DFT results

Compound, Space group, Method, Remark, Average volume per atom [A^3/atom]
BaSr3Au4Sn4, C2/m, DFT (PBEsol), -, 27
BaTiV2O8, C2/m, r2SCAN meta-GGA, -, 15
K2MnGeF6, R-3, DFT (PBEsol), -, 15
SrIrRh2Ga4, R-3m, r2SCAN meta-GGA, -, 18
Ni4Cu, C2/m, HSE06 hybrid DFT, doubtful: the cell isn't fully relaxed, 12
Pb4CdS5, Immm, DFT (PBEsol), -, 25
Ba2SrSTeSe, Pm, DFT (PBEsol), -, 35
Nb2Sn2TeS5Se2, Cm, r2SCAN+rVV10, -, 24